formula, symmetry, system, theory, remark, result
tetragonal Cu2GaYO2Se2, P4mm, -, MACE-MPA-0 (machine-learned potential), -, heat of formation -1.31 eV/atom
hexagonal Ti2PtSe2Te4, P-6m2, on the lattice of PtMo2Se2Te4, PBEsol+DMFT, -, maximum dynamically screened moment of a d shell in the paramagnetic state 0.092 μ_B; largest instantaneous d-shell moment m_inst 1.575 μ_B; effective mass enhancement 1.071
hexagonal SnGaPt2Mg4, P-6m2, +1% uniaxial strain along [1-100], GGA-PBEsol, -, DOS within ~0.2 eV of E_F 0.186 states/eV per atom; strain energy per atom 0.522 meV/atom; uniaxial stress (tension positive) 0.969 GPa
rhombohedral CsIO3, R3m, -, PET-OMat-S (machine-learned potential), without LO-TO splitting, top zone-centre optical mode 738 1/cm